r²SCAN gives Ga₆Cr₂Zr₃ in Pmmn a formation energy of -0.50 eV per atom.

r2SCAN+rVV10 predicts that SiSeS in C2/m has a formation energy of -0.61 eV per atom.